Computed values

| Compound | Symmetry | Method | Remark | Energy barrier for CH4 dissociation from the molecularly adsorbed state (r²SCAN) [eV] | r²SCAN barrier height Eb for dissociative chemisorption of gaseous CH4 [eV] | Transition-state energy ETS for dissociative adsorption of CH4 (r²SCAN) [eV] |
|---|---|---|---|---|---|---|
| trigonal HfAl4C4(0001) surface | P-3m1 | r²SCAN | on the second side of (0001), C next to Al, H to Al and C | 1.36 | 1.3 | 1.30 |